DFT results

Formula	System	Method	Remark	Change in adsorbate binding energy from the clean surface (positive = weakened, negative = strengthened) [eV]
CH3O adsorbed on (0001)-oriented ruthenium after prior adsorption of 1.9 C₅H₅ groups per nm²	supercell area of 1.59 nm²	RPBE//rev-vdW-DF2	the same calculation in rev-vdW-DF2 missed its lab check on clean surfaces; the clean surface's cell may differ in width	0.28